First-principles data

SevenNet-l3i5+D3(BJ) (machine-learned potential) gives Li2MgTa2O7 (space group I4/mmm) (remark: without LO-TO splitting) a top optical phonon of 815 cm-1.

PBE gives GeSi3 (space group C2) an energy of formation of 0.17 eV/atom.

PBE gives TaReB (space group Fmmm) an energy of formation of -0.38 eV/atom.

r2SCAN gives BaHg2SnSe4 (space group I222) (remark: doubtful: it includes the strain energy of another functional's geometry) an energy of formation of -0.83 eV/atom.